| formula | symmetry | theory | ΔEf [eV atom⁻¹] |
|---|---|---|---|
| K2SnBr4 | C2/m | GGA-PBEsol | -1.44 |
| SrLa₃Pd₄As₄ | C2/m, no. 12 | HSE | -1.42 |